DFT results

GGA-PBE run on tungsten mononitride (WN) in P63/mmc, hexagonal finished: near-Fermi-level density of states (DOS, window half-width ≈ 0.2 eV) = 0.402 states/eV per atom, average Fermi velocity = 7.973 10⁵ m/s